Computed values

According to r2SCAN+rVV10, K₃TbBr₆ (space group P2₁/c, No. 14) has a B_0 of 16 GPa.